an isolated pair of neutral Na and Mn atoms, lowest electronic state found, spin-unrestricted by scalar-relativistic PBE0 (remark: unlike r2SCAN's) -> net number of unpaired spins at a separation of 2.4 Å 6
the gas-phase dissociative ionization e⁻ + B(SiH3)3 → B(SiH3)2 + SiH3⁺ + 2 e⁻ by PBE0-D3(BJ)//ωB97X-D3(BJ) (remark: not checked against measurements) -> thermochemical threshold at 0 K 11.63 eV
free pair of neutral titanium and chromium atoms, different orbitals for different spins, lowest state found by scalar-relativistic r2SCAN -> net number of unpaired spins at a separation of 1.1 Å 0.00, net number of unpaired spins at a separation of 1.2 Å 0.00, net number of unpaired spins at a separation of 1.3 Å 2, net number of unpaired spins at a separation of 1.4 Å 2, net number of unpaired spins at a separation of 1.5 Å 2
CH<sub>4</sub>* on Si-terminated tetragonal MoSi<sub>2</sub>(112) with O* preadsorbed at 14.5 nm⁻², simulation cell of 1.24 nm² in the surface plane by r2SCAN+rVV10//rev-vdW-DF2 (remark: the same calculation in rev-vdW-DF2 missed its lab check on clean surfaces; the surface itself rearranges; the layer has a lower arrangement that the search missed; may include a further rebuilding of the surface) -> E<sub>ad</sub> (negative = bound) -0.22 eV, weakening of adsorption relative to the clean surface (positive if weaker) -0.08 eV